Computed values

Within r2SCAN, Cs3Tl(SeO4)2 (P-3m1) is found to have an effective mass of electrons in the (001) plane of 0.47 mₑ and an electron mass parallel to the c-axis of 1.1 mₑ.